First-principles data

A surface Al atom (bonded to 6 Ni and 4 Al, and to I of the adsorbate; level with the adsorbate-free surface's top heavy atom; one of 2 alike) beside reacted TiI4 (split into I3Ti (on Ni) and I (on Al and Ni)) on clean (110) surface of NiAl (adsorbate coverage of 1.08 per nm²) was studied in RPBE ΔSCF on r²SCAN+rVV10 geometries (remark: its lab check passed, but had no case like this; its calibration, in a metal, may not carry over; other products may be lower), where its E_B(Al 2p3/2) (E_F = 0, calibrated to one experimental line) equals 72.68 eV.

A surface Al atom (bonded to H and 3 O; level with the adsorbate-free surface's top heavy atom) beside reacted SiH4 (split into SiH3 (on O) and H (on Al)) on Al2O3 (amorphous, bare surface) (adsorbate coverage of 0.90 per nm²) was studied in PBEsol ΔSCF on r²SCAN+rVV10 geometries (remark: its lab check passed, but had no case like this; one small patch, and a learned potential made the glass; its calibration, in a metal, may not carry over; other products may be lower), where its Al 2p3/2 binding energy (referenced to the vacuum level of the adsorbate-free surface, calibrated to one measured line) equals 79.15 eV.

A surface Al atom (bonded to 6 Ru and 4 Al, and to Al of the adsorbate; 0.1 Å below the adsorbate-free surface's top heavy atom) beside intact adsorbed AlMeCl2 on clean (110) surface of RuAl (adsorbate coverage of 1.00 per nm²) was studied in PBEsol ΔSCF on r²SCAN+rVV10 geometries (remark: its lab check passed, but had no case like this; its calibration, in a metal, may not carry over; at best metastable, as a reacted form is lower), where its E_B(Al 2p3/2) (E_F = 0, calibrated to one experimental line) equals 71.84 eV.

A surface Al atom (bonded to 3 N, and to Cl of the adsorbate; level with the adsorbate-free surface's top heavy atom; Al-N 1.84 to 1.91 Å, Al-adsorbate Cl 2.29 Å; one of 2 alike) beside intact adsorbed HfCl4 on clean (10-10) surface of AlN (adsorbate coverage of 1.08 per nm²) was studied in r²SCAN ΔSCF on r²SCAN+rVV10 geometries (remark: its lab check passed, but had no case like this; its calibration, in a metal, may not carry over), where its Al 2p3/2 binding energy (referenced to the vacuum level of the adsorbate-free surface, calibrated to one measured line) equals 78.79 eV.

A surface Al atom (bonded to 6 Al, and to F of the adsorbate; 0.4 Å above the adsorbate-free surface's top heavy atom; one of 2 alike) beside the adsorbed product of the step MoF6 → MoF5* + F* on pristine aluminum (111) substrate (adsorbate coverage of 0.91 per nm²) was studied in RPBE ΔSCF on r²SCAN+rVV10 geometries (remark: its lab check passed, but had no case like this; the product may have lower forms), where its E_B(Al 2p3/2) (E_F = 0, calibrated to one experimental line) equals 73.29 eV and its binding energy offset of the aluminum 2p3/2 photoemission peak from the substrate's own peak equals 0.64 eV.